Simulation summary

Task: estimate the r2SCAN result for hexagonal LaPt4B [P6/mmm].
Answer: states at Fermi level with spin-orbit coupling 0.31 per eV per atom and cohesive energy with spin-orbit coupling 5.96 eV/atom

Q: What does r2SCAN give for tetragonal MgAu5Ge [P4/mmm]?
A: The states at Fermi level with spin-orbit coupling is 0.35 per eV per atom.

Q: What does r2SCAN give for Hf5Sn3Ge [P63/mcm]?
A: The states at Fermi level with spin-orbit coupling is 0.42 per eV per atom.

Task: estimate the r2SCAN result for Ca2HfPt4Si3 [P-4m2].
Answer: states at Fermi level with spin-orbit coupling 0.59 per eV per atom and cohesive energy with spin-orbit coupling 5.49 eV/atom

Q: What does r2SCAN give for orthorhombic CoRuIr4 [Cmc21]?
A: The states at Fermi level with spin-orbit coupling is 0.86 per eV per atom and the cohesive energy with spin-orbit coupling is 6.03 eV/atom.

Q: What does r2SCAN give for Ca4InSn3 [Pmm2]?
A: The states at Fermi level with spin-orbit coupling is 0.23 per eV per atom.

Task: estimate the r2SCAN result for monoclinic Y2IrSi [P21/m].
Answer: states at Fermi level with spin-orbit coupling 0.62 per eV per atom and cohesive energy with spin-orbit coupling 5.71 eV/atom

Task: estimate the r2SCAN result for Ni5Pt7 [C2].
Answer: states at Fermi level with spin-orbit coupling 1.11 per eV per atom and cohesive energy with spin-orbit coupling 4.98 eV/atom

Q: What does r2SCAN give for WPd14Cu [P4/mmm]?
A: The states at Fermi level with spin-orbit coupling is 0.84 per eV per atom.

Q: What does r2SCAN give for Hf2Rh3In [P4/mmm]?
A: The states at Fermi level with spin-orbit coupling is 0.54 per eV per atom.

Task: estimate the r2SCAN result for tetragonal ZrIr2Cu [P4/mmm].
Answer: states at Fermi level with spin-orbit coupling 0.85 per eV per atom and cohesive energy with spin-orbit coupling 6.15 eV/atom

Q: What does r2SCAN give for orthorhombic AgAu2Zn3 [Cmmm]?
A: The states at Fermi level with spin-orbit coupling is 0.22 per eV per atom.